First-principles data

HSE06 hybrid DFT predicts that the (001) surface of IrRh2 [I41/amd] (17.1 Å film) (remark: doubtful: it includes the strain energy of another functional's geometry) has a surface formation energy of 3.13 J/m2.
r2SCAN meta-GGA gives As incorporated on the Al sublattice in gamma′-trinickel aluminide [#221] (substituted fraction x = 1/8) an average DOS within approximately ±0.4 eV of the Fermi level of 0.629 states/eV per atom, a near-EF spin polarization of -45.65 %, a total magnetic moment per cell of 6.342 μ_B and a maximum spin magnetic moment on a single atom of 0.321 μ_B.